Calculated properties

When Ir7Ti (Fm-3m, No. 225) is calculated with r²SCAN, the ΔHf is -0.4 eV/atom.